r2SCAN gives Mg₃BeSe₄ (P4̄3m) a mean lattice thermal conductivity at 300 K of 20.95 W/(m K) and a mean lattice thermal conductivity at 300 K with a single isotope of each element of 23.07 W/(m K).

HSE12s predicts that MgNiTh2N4 (Pmm2) (+4.5% shear strain between [001] and [100]) has an energy relative to the unstrained cell of 1.594 meV/atom and a shear stress of 0.736 GPa.